Calculated properties

Calculations on the (10-10) surface of Nb2CoAl3 (space group P63/mmc) (13.3 Å film) with WC (remark: doubtful: it includes the strain energy of another functional's geometry) yield a surface energy of 2.2 J/m².
Calculations on ZnNi2PdSc4(10-10) surface (space group R-3m, rhombohedral) (6.5 Å slab) with r2SCAN+rVV10 (remark: doubtful: it includes the strain energy of another functional's geometry) yield a surface energy of 1.7 J/m².
With DFT (r2SCAN), we obtain for NiPt2Ru3(010) surface (space group Cm, monoclinic) (8.1 Å slab) (remark: doubtful) a surface energy of 2.6 J/m².
With SevenNet-0 (machine-learned potential), we obtain for AlPt2Ba2(10-11) surface (space group R-3m, rhombohedral) (15.0 Å slab) (remark: doubtful: the cells may differ in a second way, such as a distortion that only some of them made, so their differences needn't come from the stated change) a surface energy of 0.6 J/m².
With PBEsol+D3(BJ), we obtain for potassium tetrahydridoborate(001) surface (space group P42/nmc, tetragonal) (6.5 Å slab) (remark: doubtful: it includes the strain energy of another functional's geometry) a surface energy of 0.3 J/m².
Calculations on Cu3Ni2Pt(0001) surface (space group R-3m, rhombohedral) (12.5 Å slab) with DFT (r2SCAN) yield a surface energy of 1.5 J/m².
With DFT (r2SCAN), we obtain for the (010) surface of TaNb2 (space group Cmmm) (20.8 Å film) a surface energy of 2.4 J/m².
With DFT-PBEsol, we obtain for Ni2Ge3O8(110) surface (space group C2/m, monoclinic) (9.8 Å slab) a surface energy of 1.2 J/m².
With DFT-PBEsol, we obtain for the (11-20) surface of Rb3K2AgSb2 (space group R-3m) (9.1 Å film) a surface energy of 0.3 J/m².
With MS0, we obtain for ordered AlAs0.6Sb0.4(010) surface (space group Cm, monoclinic) (4.2 Å slab) (remark: doubtful: it includes the strain energy of another functional's geometry) a surface energy of 0.6 J/m².
Calculations on GaCu2RuSc4(10-10) surface (space group R-3m, rhombohedral) (5.3 Å slab) with DFT-PBEsol yield a surface energy of 1.7 J/m².
With hybrid DFT (HSE06), we obtain for Sc2SiSe(001) surface (space group Cmcm, orthorhombic) (7.4 Å slab) (remark: doubtful: it includes the strain energy of another functional's geometry) a surface energy of 1.3 J/m².
In the lab, Ag (Fm-3m) shows a mean surface energy of 1.14 J/m² (crystal-vapour). With HISS, we obtain for metallic silver(311) surface (space group Fm-3m, cubic) (8.6 Å slab) (remark: doubtful: it includes the strain energy of another functional's geometry) a surface energy of 0.9 J/m².
With DFT (LDA), we obtain for the (11-20) surface of Sc2TeSe (space group P63/mmc) (9.7 Å film) (remark: doubtful: it includes the strain energy of another functional's geometry) a surface energy of 1.1 J/m².
Calculations on the (11-20) surface of InAl4N2P3 (space group R3m) (3.6 Å film) with DFT (LDA) (remark: doubtful: it includes the strain energy of another functional's geometry) yield a surface energy of 0.7 J/m².
With SevenNet-l3i5 (machine-learned potential), we obtain for the (001) surface of Sc2ZrN3 (space group Immm) (9.5 Å film) a surface energy of 1.9 J/m².
Calculations on strontium zinc tungstate(100) surface (space group I4/m, tetragonal) (8.3 Å slab) with PET-OMat-S+D3(BJ) (machine-learned potential) yield a surface energy of 1.4 J/m².
Calculations on the (11-20) surface of Sr2PdCuAs2 (space group P-6m2) (8.4 Å film) with DFT (r2SCAN) yield a surface energy of 1.0 J/m².
With SevenNet-l3i5 (machine-learned potential), we obtain for Al2Zn3Mg2(100) surface (space group C2/m, monoclinic) (9.1 Å slab) a surface energy of 0.5 J/m².
Calculations on the (100) surface of Na4TlI5 (space group Immm) (9.1 Å film) with DFT (r2SCAN) yield a surface energy of 0.2 J/m².
Calculations on FeNbP(010) surface (space group Pnma, orthorhombic) (3.6 Å slab) with PET-OMat-S (machine-learned potential) yield a surface energy of 2.4 J/m².
Calculations on NiCaAsN(100) surface (space group P4/nmm, tetragonal) (3.7 Å slab) with hybrid DFT (HSE06) (remark: doubtful: it includes the strain energy of another functional's geometry) yield a surface energy of 1.0 J/m².
Calculations on epsilon-iron monosilicide(001) surface (8.8 Å slab) with DFT (r2SCAN) yield a surface energy of 2.0 J/m².
Calculations on the (110) surface of CoPdNi2 (space group P4/mmm) (5.4 Å film) with EAM (force field) yield a surface energy of 1.8 J/m².
Calculations on In6Zr5Hf(001) surface (space group Immm, orthorhombic) (19.8 Å slab) with MACE-MPA-0 (machine-learned potential) yield a surface energy of 1.2 J/m².
Calculations on RhBa3C3N3(0001) surface (space group P63/m, hexagonal) (5.7 Å slab) with optPBE-vdW (remark: doubtful: it includes the strain energy of another functional's geometry) yield a surface energy of 0.6 J/m².
With PET-OMat-S (machine-learned potential), we obtain for the (110) surface of V5RhPt4 (space group P4/mmm) (5.7 Å film) a surface energy of 2.5 J/m².
With HISS+SOC, we obtain for AgLaSrSe3(100) surface (space group P21/m, monoclinic) (15.3 Å slab) (remark: doubtful: it includes the strain energy of another functional's geometry) a surface energy of 0.7 J/m².
Calculations on ZnAg2La6(11-20) surface (space group P-3m1, trigonal) (10.9 Å slab) with SG4 (remark: doubtful: it includes the strain energy of another functional's geometry) yield a surface energy of 0.8 J/m².
With r2SCAN+rVV10, we obtain for NiPdY4(001) surface (space group C2/c, monoclinic) (7.7 Å slab) a surface energy of 1.2 J/m².
Calculations on Mo5W2(101) surface (space group I4/mmm, tetragonal) (9.3 Å slab) with rVV10 (remark: doubtful: it includes the strain energy of another functional's geometry) yield a surface energy of 3.7 J/m².
Calculations on TiWO4(100) surface (space group P21212, orthorhombic) (9.3 Å slab) with DFT (r2SCAN) yield a surface energy of 1.2 J/m².